We ran HISS on the complex formed by H at an interstitial site and a Hf vacancy in monoclinic HfO2 in P21/c (net magnetization 0 μB (q = -1), 1 μB (q = -2), metastable geometry for q = -2) (remark: a lower electronic state was found; one charge is never the lowest (negative U); one vibration describes it poorly; such values missed their lab check) and found that its Huang Rhys factor (charge -1, from the geometry of charge -2) is 40, its effective phonon energy (charge -1, along the -1/-2 configuration coordinate) is 99 meV and its effective phonon energy (charge -2, along the -1/-2 configuration coordinate) is 33 meV.